Simulation summary

r2SCAN predicts that the Ni3Ge(101) surface (I4/mmm) (terminated by Ge over Ni) has a vacuum work function of 4.79 eV. r2SCAN predicts that the SnMoO4(101) surface (I41md) (terminated by Sn over O) has a vacuum work function of 3.95 eV.